Simulation summary

Task: estimate the r²SCAN result for Ni2O5P (001) (space group Pnma) (slab: large).
Answer: energy of adsorption of H2O (r²SCAN meta-GGA) -1.31 eV, energy of adsorption of NH3 (r²SCAN meta-GGA) -1.59 eV and r²SCAN relative adsorption energy ΔΔE_ads(H2O − NH3) 0.277 eV

Q: What does r²SCAN give for cubic Laves phase W2Hf?
A: The energy of adsorption of H2O (r²SCAN meta-GGA) is -1.12 eV.

Task: estimate the r²SCAN result for NbGaO4 (001) (space group C2/m) (slab: large).
Answer: energy of adsorption of H2O (r²SCAN meta-GGA) -0.97 eV, energy of adsorption of NH3 (r²SCAN meta-GGA) -1.01 eV and r²SCAN relative adsorption energy ΔΔE_ads(H2O − NH3) 0.040 eV

Q: What does r²SCAN give for CaCu5-type Cu5Y (0001) (slab: large)?
A: The energy of adsorption of H2O (r²SCAN meta-GGA) is -0.92 eV, the energy of adsorption of NH3 (r²SCAN meta-GGA) is -1.11 eV and the r²SCAN relative adsorption energy ΔΔE_ads(H2O − NH3) is 0.186 eV.

Q: What does r²SCAN give for the (001) surface of Mn3FeCo4 (space group P4/mmm)?
A: The energy of adsorption of H2O (r²SCAN meta-GGA) is -0.62 eV, the energy of adsorption of NH3 (r²SCAN meta-GGA) is -0.86 eV and the r²SCAN relative adsorption energy ΔΔE_ads(H2O − NH3) is 0.24 eV.

Task: estimate the r²SCAN result for Cu4LaCa (space group Immm).
Answer: energy of adsorption of H2O (r²SCAN meta-GGA) -0.73 eV, energy of adsorption of NH3 (r²SCAN meta-GGA) -0.82 eV and r²SCAN relative adsorption energy ΔΔE_ads(H2O − NH3) 0.094 eV

Task: estimate the r²SCAN result for the (100) surface of MgAgSb (space group F-43m).
Answer: energy of adsorption of H2O (r²SCAN meta-GGA) -0.81 eV, energy of adsorption of NH3 (r²SCAN meta-GGA) -0.97 eV and r²SCAN relative adsorption energy ΔΔE_ads(H2O − NH3) 0.158 eV

Task: estimate the r²SCAN result for InZn4Ag8 (space group C2/m) (slab: large).
Answer: energy of adsorption of H2O (r²SCAN meta-GGA) -0.28 eV, energy of adsorption of NH3 (r²SCAN meta-GGA) -0.55 eV and r²SCAN relative adsorption energy ΔΔE_ads(H2O − NH3) 0.27 eV

Q: What does r²SCAN give for the (100) surface of CaCu3Ru4O12 (space group Im-3)?
A: The energy of adsorption of H2O (r²SCAN meta-GGA) is -0.99 eV, the energy of adsorption of NH3 (r²SCAN meta-GGA) is -1.53 eV and the r²SCAN relative adsorption energy ΔΔE_ads(H2O − NH3) is 0.534 eV.

Q: What does r²SCAN give for Ni15Fe4As (42-1) (space group C2/m) (slab: large)?
A: The energy of adsorption of H2O (r²SCAN meta-GGA) is -0.53 eV, the energy of adsorption of NH3 (r²SCAN meta-GGA) is -0.92 eV and the r²SCAN relative adsorption energy ΔΔE_ads(H2O − NH3) is 0.393 eV.

Task: estimate the r²SCAN result for PdCoSi (001) (space group P4/nmm).
Answer: energy of adsorption of H2O (r²SCAN meta-GGA) -0.52 eV, energy of adsorption of NH3 (r²SCAN meta-GGA) -0.68 eV and r²SCAN relative adsorption energy ΔΔE_ads(H2O − NH3) 0.161 eV

Q: What does r²SCAN give for Ru3MnCu3CaO12 (10-11) (space group R-3)?
A: The energy of adsorption of H2O (r²SCAN meta-GGA) is -0.87 eV, the energy of adsorption of NH3 (r²SCAN meta-GGA) is -1.88 eV and the r²SCAN relative adsorption energy ΔΔE_ads(H2O − NH3) is 1.012 eV.

Q: What does r²SCAN give for AlCu7 (111) (space group Fm-3m)?
A: The energy of adsorption of H2O (r²SCAN meta-GGA) is -0.51 eV, the energy of adsorption of NH3 (r²SCAN meta-GGA) is -0.85 eV and the r²SCAN relative adsorption energy ΔΔE_ads(H2O − NH3) is 0.336 eV.

Q: What does r²SCAN give for Co2Fe (103) (space group I4/mmm) (slab: large)?
A: The energy of adsorption of H2O (r²SCAN meta-GGA) is -0.50 eV, the energy of adsorption of NH3 (r²SCAN meta-GGA) is -0.84 eV and the r²SCAN relative adsorption energy ΔΔE_ads(H2O − NH3) is 0.338 eV.

Q: What does r²SCAN give for Al2Zn3Ag4 (010) (space group P-1) (slab: large)?
A: The energy of adsorption of H2O (r²SCAN meta-GGA) is -0.74 eV, the energy of adsorption of NH3 (r²SCAN meta-GGA) is -1.06 eV and the r²SCAN relative adsorption energy ΔΔE_ads(H2O − NH3) is 0.319 eV.

Q: What does r²SCAN give for the (110) surface of NiRhSi2 (space group Pmc21)?
A: The energy of adsorption of H2O (r²SCAN meta-GGA) is -0.61 eV, the energy of adsorption of NH3 (r²SCAN meta-GGA) is -1.11 eV and the r²SCAN relative adsorption energy ΔΔE_ads(H2O − NH3) is 0.501 eV.